compound & system & functional & remark & s-channel spin population in the atom's projector augmented-wave sphere [electrons] & atomic p spin population (PAW sphere) [electrons] \\
\hline
amorphous InZnO_x (In/Zn = 1/3) & O atom (neighbours Zn at 1.95 Å (which has 4 O), Zn at 1.99 Å (5 O), Zn at 2.05 Å (4 O), In at 2.31 Å (5 O); H at 2.22 Å; 2.22 Å from the defect) at interstitial H (charge 0; as H on metal; nearest metals Zn at 1.8 Å, Zn at 2.0 Å, In at 2.3 Å, In at 3.0 Å and Zn at 3.1 Å) & HSE06 on r2SCAN geometries & a learned potential made the glass; the structure isn't a minimum in HSE06; this form is never the stable one in HSE06 & 0.007 & 0.143 \\